At the r²SCAN level, Al3Nb4Hf2C3 [C2/c, no. 15] shows an electrons per atom (filled shells, C 2p) of 3.2 and a band centre from the Fermi level (filled shells, C 2p) of -4.30 eV.